DFT results

- Tl₂Te₃ (dithallium tritelluride) (Cc): r²SCAN net magnetic moment 0.00 μB/atom
- CuAu-ordered copper gallium ditelluride: HSE06 net magnetic moment 0.00 μB/atom
- HfTi₄Bi₄ (I4/m): PBEsol net magnetic moment 0.00 μB/atom
- Hf₃ZnN (Pm-3m): r2SCAN+rVV10 net magnetic moment 0.00 μB/atom